hcp Au, +0.8% (11-20) biaxial strain by PET-OMat-S (machine-learned potential) -> lowest q = 0 optical phonon frequency ν_opt (minus sign if imaginary) 27.90 1/cm
LiZrIr2 (Fm-3m), at 2 GPa by PET-MAD-S 1.6 (machine-learned potential) -> atomic volume 15.1 Å³/atom
orthorhombic Cu3SiTe (Pmmm) by SCAN -> DOS within ~0.2 eV of E_F 0.454 states/eV per atom
tetragonal ordered Hf0.5Ti0.5O2 (P-4m2) by DFT-PBEsol (remark: doubtful) -> harmonic mean of the directional hole effective masses 1.147 m_e
TiVGe4 (F222), -2.4% biaxial strain in the (001) plane by DFT-PBE -> DOS within ~0.2 eV of E_F 0.381 states/eV per atom
W2Mo2Se7Te (Pm) by HSE03 -> theoretical electronic band gap 1.17 eV
SnGeSi2O8 (Pmmm) by RPBE -> formation enthalpy -1.62 eV per atom
tetragonal PbCaTi2O6 (I-42m), lattice parameters set to PbCaHf2O6 values by WC (remark: doubtful) -> harmonic mean of the directional hole effective masses 1.772 m_e
ZrTaTi2Si4 (Pmm2) by DFT-PBEsol -> length of lattice vector a 3.643 Å, b-axis length 7.583 Å, lattice parameter c 4.441 Å, density 6.501 g/cm3, mean nearest-neighbour (NN) spacing 2.612 Å
In7AlN8 (Pm), -0.5% biaxial strain in the (001) plane by PET-OMAD-S (machine-learned potential) -> elastic strain energy 0.613 meV per atom, average in-plane normal stress (+ tensile, − compressive) -1.311 GPa
hexagonal MnCo (P-6m2), ε_[0001] = -1.5%, uniaxial by DFT-r2SCAN -> DOS within ~0.2 eV of E_F 1.256 states/eV per atom, mean Fermi velocity ⟨v_F⟩ 3.223 10⁵ m/s, elastic strain energy 3.633 meV per atom, uniaxial stress σ (positive in tension) -7.668 GPa
hexagonal MnS (P63/mmc), at 2.5 GPa by DFT-PBEsol -> change in cell volume -5.960 %
trigonal AlBiO4 (P3221) by PBE+D3(BJ) -> electron effective mass m* 0.65 m_e
orthorhombic Ta2NbCN2 (Imm2) by DFT-PBE -> length of lattice vector a 5.871 Å, b-axis length 9.232 Å, lattice parameter c 5.223 Å, density 11.61 g/cm3, mean nearest-neighbour (NN) spacing 2.100 Å, smallest first-neighbour distance of carbon 2.085 Å
hexagonal ordered W0.25Mo0.75Te2 (P-6m2) by DFT-PBE (remark: doubtful: it includes the strain energy of another functional's geometry) -> formation enthalpy -0.16 eV per atom
ZrNbGe2 (Immm) by DFT-PBEsol -> formation enthalpy -0.48 eV per atom
B2 CoAl (Pm-3m) by DFT-r2SCAN -> atomic volume 11.3 Å³/atom
hexagonal ordered GaTe0.75Se0.25 (P-6m2) by PBE0@PBE -> theoretical electronic band gap 1.09 eV
AuAsP2S7 (C2) by DFT-PBEsol -> electron effective mass m* 0.48 m_e
orthorhombic ordered Zr0.5Ti0.5Si (Pmmn), at 4 GPa by DFT (LDA) -> DOS within ~0.2 eV of E_F 0.397 states/eV per atom
orthorhombic ordered PbZr0.5Hf0.5O3 (Pmm2) by DFT-PBE -> atomic volume 14.8 Å³/atom
wurtzite CdTe (P63mc) by DFT-PBEsol -> lowest q = 0 optical phonon frequency ν_opt (minus sign if imaginary) 26.14 1/cm
rhombohedral InSc3O6 (R3) by MACE-MPA-0 (machine-learned potential) -> atomic volume 12.3 Å³/atom
orthorhombic Ga3P2N (Cmc21), ε_[001] = +2.4%, uniaxial by DFT (LDA) -> harmonic mean of the directional hole effective masses 0.298 m_e